First-principles data

Pd7Au [Fm-3m], Zn substituting for Pd (next to 2 Au and 10 Pd), 1 in 28 by PET-OMat-S (machine-learned potential) -> substitution energy E_sub -1.4 eV
monoclinic Bi₂S₃O₁₂ [C2/c], Ag_Bi defect, 1-in-4 replacement by DFT-r2SCAN -> substitution energy E_sub 5.0 eV